Simulation summary

## copper zinc aluminum oxide (CuZn<sub>2</sub>AlO<sub>4</sub>) in Fmm2, no spin
r²SCAN results
calculated minimum direct band gap: 0.96 eV

## scandium platinum silicide (Sc<sub>2</sub>Pt<sub>3</sub>Si<sub>5</sub>) in Cmc2<sub>1</sub>
r²SCAN results
calculated VBM–CBM gap: 0.0 eV

## tantalum molybdenum oxide (Ta<sub>2</sub>Mo<sub>2</sub>O<sub>11</sub>) in R-3m
r²SCAN+D4 results
density: 5.23 g cm⁻³
E<sub>compound</sub> − E<sub>competing</sub> phases: 1 meV per atom

## BiMg<sub>2</sub>O<sub>2</sub>(AsO<sub>4</sub>) in Cmcm, (110) slab
r²SCAN+rVV10 results
surface energy γ: 1.1 J m-2